Calculated properties

We ran r2SCAN+rVV10 on Se₄SnSr₃ [Pmm2] and found that its volume is 29.9 Å³/atom.
When MgO₁₂Re₂Sr₄ [P1̄] is calculated with r²SCAN, the volume is 13.2 Å³/atom.
We ran r²SCAN on IrPt₂Y₂Zr₃ [Cmcm] and found that its volume is 21.1 Å³/atom.
We ran r2SCAN+U on Ba₂BiNiO₆ [Fm3̄m] and found that its volume is 13.9 Å³/atom.